Calculated properties

- fluorite calcium difluoride, migration of the Ag interstitial, path: the lowest for long-range travel, charge 0: r2SCAN (remark: the supercell may bias an open shell's anisotropy; not checked against measurements) lowest slope of migration energy vs. tensile biaxial strain in the (001) plane among hop orientations -6 meV/%, highest slope of migration energy vs. tensile biaxial strain in the (001) plane among hop orientations 5 meV/%, lower limit over orientations of the slope of hopping barrier versus tensile strain, uniaxial loading along [110] -30 meV/%, highest change in migration barrier per unit tensile strain over all orientations, uniaxial stress along [110] 34 meV/%
- cubic yttrium sesquioxide (space group Ia$\bar{3}$, no. 206), migration of the Ru interstitial, path: the lowest for long-range travel, charge +2: HSE06 (remark: a change of spin could lower the barrier; the supercell may bias an open shell's anisotropy; not checked against measurements) lowest slope of migration energy vs. tensile biaxial strain in the (001) plane among hop orientations -191 meV/%, highest slope of migration energy vs. tensile biaxial strain in the (001) plane among hop orientations 107 meV/%, lower limit over orientations of the slope of hopping barrier versus tensile strain, uniaxial loading along [110] -163 meV/%, highest change in migration barrier per unit tensile strain over all orientations, uniaxial stress along [110] 104 meV/%
- α-aluminum(III) oxide (space group R$\bar{3}$c, no. 167), migration of the Ta interstitial, path: the lowest for long-range travel along one line, charge +2: HSE06 (remark: a rival form or path lies close; the supercell may bias an open shell's anisotropy; not checked against measurements) strain derivative of the migration barrier for biaxial strain in the (001) plane (tensile positive) -46 meV/%, lower limit over orientations of the slope of hopping barrier versus tensile strain, uniaxial loading along [100] -53 meV/%, highest change in migration barrier per unit tensile strain over all orientations, uniaxial stress along [100] 21 meV/%